Simulation summary

Cs3HBr2 (P-3m1) by r2SCAN+rVV10 => shortest Cs–H distance 3.26 Å, shortest Cs–Br distance 3.58 Å
LaMnAuGe2 (I-4m2) by DFT-r2SCAN => Ge–Ge nearest-neighbor distance 2.52 Å, shortest Au–Ge distance 2.61 Å, shortest Mn–Ge distance 2.61 Å, shortest La–Ge distance 3.31 Å
orthorhombic KGdF4 by DFT-r2SCAN => shortest Gd–F distance 2.24 Å, shortest K–F distance 2.58 Å
RaB2H6 (R3m) by r2SCAN+rVV10 => shortest B–H distance 1.23 Å, shortest Ra–H distance 2.84 Å
RhAsCl2 (P3m1) by r2SCAN+rVV10 => shortest As–Cl distance 2.15 Å, shortest Rh–As distance 2.35 Å, shortest Rh–Cl distance 2.57 Å
ScTi2Zn9 (R-3m) by DFT-r2SCAN => Zn–Zn nearest-neighbor distance 2.48 Å, shortest Ti–Zn distance 2.86 Å, shortest Sc–Zn distance 2.92 Å
AgMnTaS4 (Imma) by DFT-r2SCAN => shortest Ta–S distance 2.45 Å, shortest Ag–S distance 2.46 Å, shortest Mn–S distance 2.47 Å
Ca8Mg2Al (Imm2) by DFT-r2SCAN => shortest Ca–Al distance 3.21 Å, shortest Ca–Mg distance 3.31 Å
C12H10B2N2O2 (P21/c) by r2SCAN+rVV10 => shortest H–N distance 1.01 Å, shortest C–H distance 1.08 Å, shortest C–O distance 1.37 Å, shortest C–N distance 1.39 Å, shortest B–O distance 1.42 Å
Zr2Ga2Al (C2/m) by DFT-r2SCAN => shortest Ga–Al distance 2.49 Å, Ga–Ga nearest-neighbor distance 2.49 Å, shortest Zr–Ga distance 2.82 Å
V2Ru3Si (Cmmm) by DFT-r2SCAN => shortest Ru–Si distance 2.50 Å, shortest V–Ru distance 2.54 Å
Mg6PtGa (I4/mmm) by DFT-r2SCAN => shortest Mg–Ga distance 2.79 Å, shortest Mg–Pt distance 2.79 Å, Mg–Mg nearest-neighbor distance 2.99 Å
KPa2S3 (P63/mmc) by DFT-r2SCAN => shortest Pa–S distance 2.71 Å, shortest K–S distance 3.18 Å
Nb3Ir5 (Cmmm) by DFT-r2SCAN => shortest Nb–Ir distance 2.71 Å
LaAgW2O8 (P-1) by DFT-r2SCAN => shortest W–O distance 1.77 Å, shortest Ag–O distance 2.22 Å, shortest La–O distance 2.39 Å
HfZr3P4 (P3m1) by DFT-r2SCAN => shortest Hf–P distance 2.56 Å, shortest Zr–P distance 2.58 Å
KCuCl2 (R-3m) by r2SCAN+rVV10 => shortest Cu–Cl distance 2.09 Å, shortest K–Cl distance 3.09 Å
Zr3TaCo8 (R3m) by DFT-r2SCAN => Co–Co nearest-neighbor distance 2.42 Å, shortest Ta–Co distance 2.79 Å, shortest Zr–Co distance 2.80 Å
HfZrCu6 (Pmm2) by DFT-r2SCAN => Cu–Cu nearest-neighbor distance 2.50 Å, shortest Hf–Cu distance 2.66 Å, shortest Zr–Cu distance 2.68 Å
NaTbSeS (R3m) by DFT-r2SCAN => shortest Tb–S distance 2.77 Å, shortest Tb–Se distance 2.87 Å, shortest Na–S distance 2.96 Å
ZnIn4Sn (P21/c) by DFT-r2SCAN => Zn–Zn nearest-neighbor distance 2.61 Å, shortest Zn–In distance 2.83 Å, In–In nearest-neighbor distance 2.99 Å, shortest In–Sn distance 2.99 Å
Sc3IrZn3Ge2 (P-62m) by DFT-r2SCAN => shortest Zn–Ge distance 2.57 Å, shortest Ir–Zn distance 2.58 Å, shortest Sc–Ir distance 2.72 Å
FeNi6As (P4/mmm) by DFT-r2SCAN => shortest Fe–Ni distance 2.48 Å, Ni–Ni nearest-neighbor distance 2.48 Å, shortest Ni–As distance 2.50 Å
Sr2PtCuN (P4/mmm) by DFT-r2SCAN => shortest Cu–N distance 1.84 Å, shortest Sr–N distance 2.64 Å, shortest Sr–Pt distance 3.22 Å
RbBaBiBr6 (P-31c) by r2SCAN+rVV10 => shortest Bi–Br distance 2.87 Å, shortest Ba–Br distance 3.21 Å, shortest Rb–Br distance 3.38 Å
RaYCuFeO5 (P4mm) by r2SCAN+U => shortest Fe–O distance 1.85 Å, shortest Cu–O distance 1.94 Å, shortest Y–O distance 2.37 Å, shortest Ra–O distance 2.78 Å
Ba2ZrS4 (Pnma) by r2SCAN+rVV10 => shortest Zr–S distance 2.37 Å, shortest Ba–S distance 3.07 Å
SrFeSbO5 (C2/c) by r2SCAN+U => shortest Fe–O distance 1.88 Å, shortest Sb–O distance 1.96 Å, shortest Sr–O distance 2.47 Å
CoPaUS4 (P-1) by DFT-r2SCAN => shortest Co–S distance 2.24 Å, shortest Pa–S distance 2.71 Å, shortest U–S distance 2.76 Å
V6CoSi (Pm-3) by DFT-r2SCAN => V–V nearest-neighbor distance 2.29 Å, shortest V–Co distance 2.59 Å, shortest V–Si distance 2.61 Å
VNi4Al3 (P4/mmm) by DFT-r2SCAN => shortest Ni–Al distance 2.46 Å, shortest V–Ni distance 2.46 Å
SrThBr6 (C2/m) by r2SCAN+rVV10 => shortest Th–Br distance 2.82 Å, shortest Sr–Br distance 3.02 Å